DFT results

SiO2/Si(001) stack, Si atom (bonded to 3 O at 1.63 to 1.64 Å and 1 Si at 2.42 Å; 1.4 Å from the defect's centre; 3.9 Å into the amorphous SiO2 from the interface) at an O vacancy (charge 0; 3.1 Å into the amorphous SiO2 from the interface) in a stack by HSE06 ΔSCF (remark: atoms' shifts narrowly missed their lab check; one small model of the interface; the frozen core made Si's shifts 12% too large in test molecules) → Si 2p BE shift vs. the same atom without the defect -0.70 eV